Formula; Symmetry; Functional; States at the Fermi level per eV per atom of its element (Sc 3d); States at the Fermi level per eV per atom of its element (Pt 5d); States at the Fermi level per eV per atom of its element (Sn 5s); States at the Fermi level per eV per atom of its element (Sn 5p)
ScPtSn; P-62m; r²SCAN; 0.42; 0.13; 0.025; 0.23